DFT results

| crystal | symmetry | case | theory | remark | result |
|---|---|---|---|---|---|
| Rb₆Te₂SeS | P3 | - | DFT-PBEsol | - | static dielectric constant 8 |
| HfZr₃CN₂ | Imm2 | - | DFT-PBEsol | - | lowest optical phonon at the zone centre (negative if imaginary) 161.9 cm⁻¹; electron-phonon coupling constant λ 0.697; electrons' mean free path at 300 K 3.125 nm |
| Sn₄SSe₂Te | R3m | - | rSCAN | doubtful: the cells may differ in a second way, such as a distortion that only some of them made, so their differences needn't come from the stated change | calculated smallest direct gap 0.306 eV |
| Li₂ThSnSe₄ | P2/m | (001)-plane biaxial strain: -3% | DFT-r2SCAN | - | longest distance from Li to its first shell of neighbours 2.907 Å; strain normal to the (001) plane 1.861 % |